Simulation summary

[r2SCAN on HSE06 geometries] argutite (GeO2), Tc_Ge center, charge +2, spin 1/2, about D2h symmetry, nucleus: O with 1 Tc at 1.88 Å and 2 Ge at 1.96 Å, 1.88 Å from the atom with the most spin, mean of 2 alike (remark: in a test radical the isotropic part was over 25% off the all-electron value): ¹⁷O Fermi contact term = 1.56 MHz, ¹⁷O anisotropic hfi parameter (A∥ − a)/2 = 1.71 MHz
[r2SCAN] wurtzite GaN (P6_3mc), Be_Ga–P_N complex, charge -1 (remark: such values missed their lab check): N 1s ΔBE (initial state, defective minus perfect crystal, 2-atom average at 2.2 Å from the defect center) = -0.83 eV, initial-state N 1s core-level shift ΔE_B with respect to the perfect crystal for the atom at 2.3 Å from the defect centre = -0.86 eV, initial-state N 1s core-level shift ΔE_B with respect to the perfect crystal for the atom at 3.2 Å from the defect centre = -0.54 eV
[r2SCAN ΔSCF on r2SCAN+rVV10 geometries] a-HfO2 functionalized with OH at 6.7 groups/nm², C atom (in C9H17N2Zr; bonded to 3 H and N; C-N 1.46 Å; one of 3 alike) of the adsorbed product of the step O-H* + ZrCp(NMe2)3 → O-Zr(C5H5)(NMe2)2* + HNMe2, coverage 0.84 per nm² (remark: its lab check passed, but had no case like this; one small patch, and a learned potential made the glass; the product may have lower forms): C 1s core-level binding energy (CLBE, from the surface's pre-adsorption vacuum level, aligned to one measured peak) = 289.67 eV
[r2SCAN] corundum (Al2O3), C_O–N_O complex, charge 0, C1 symmetry, local vibrational mode: the only one: mode kinetic energy fraction on the defect C = 0.63, mode kinetic energy fraction on the defect N = 0.12, fraction of the mode's kinetic energy on one Al atom 1.93 Å from the defect C atom = 0.08, fraction of the mode's kinetic energy on one Al atom 1.83 Å from the defect N atom = 0.07, inclination to the c axis of the motion of the carbon atom in the defect = 41 °
[PBE0-D3(BJ)//ωB97X-D3(BJ)] pre-reaction complex of the gas-phase ligand exchange WH2Cl3 + BH3 → WH3Cl2 + BH2Cl, doublet (remark: not checked against measurements; a structure keeps a stray imaginary mode; strong spin-orbit coupling is left out): ΔH_298 with respect to the isolated reactants = -130.0 kJ/mol
[r2SCAN+rVV10//rev-vdW-DF2] CH2 on F-precovered Mo(110) (10.7 F/nm²), 1.12 nm² cell (remark: the same calculation in rev-vdW-DF2 missed its lab check on clean surfaces; the layer rearranges into a higher form than its reference, and a lower one may exist; the layer has a lower arrangement that the search missed): reaction energy of formation from gaseous CH4 and gaseous H2 = 0.36 eV, shift in adsorption energy vs. the clean surface (positive if weaker) = 0.16 eV
[harmonic transition-state theory on r2SCAN+rVV10//rev-vdW-DF2] reaction Ru(chd)(CO)3* → Ru(cyclo[CH2CHCHCHCHCH])(CO)3* + H* on Ru(10-15) precovered with 11.8 H per nm², 1.69 nm² cell, chd: 1,3-cyclohexadiene (remark: the same calculation in rev-vdW-DF2 missed its lab check on clean surfaces' barriers; may be too fast, as any rise to the separated fragments isn't counted): log10 of the unblocked reaction probability per gas-surface encounter at 300 °C (no blocking by the layer) = 0.0
[r2SCAN+rVV10] amorphous SiOCN (hydrogen content 11 at.%, cell composition Si40O40N18C10H14), reaction Si-N + H2S → Si-SH + H-N of one molecule with one Si-N bond, at one 1.75 Å bond picked for a low product, with the attacked Si bonded to 2 O and 2 N, and the leaving N to 3 Si at angles of 125° and 126° to the bond, with the molecule beside it, before it reacts (remark: the glass is a bond-switching model): d(Si–N) between the attacked and leaving atoms = 1.75 Å, separation between the Si under attack and the incoming molecule's S = 4.55 Å, distance of the transferred hydrogen atom from the molecule's sulfur atom = 1.35 Å, interatomic distance between the departing N and the migrating H = 4.29 Å